SnSi2GeO8 (space group P-1) was studied in mBJ, where its electron effective mass equals 0.37 electron masses.

Within revPBE, Sr2HfPbO6 (space group P4/mmm) is found to have a calculated smallest direct gap of 1.825 eV.

Within PBE, a two-dimensional crystal of molybdenum ditelluride is found to have a work function of 4.50 eV.

rhombohedral indium monoselenide (biaxially strained by +0.5% in the (0001) plane) was studied in PBE+D3(BJ), where its volume equals 29.5 Å³ per atom.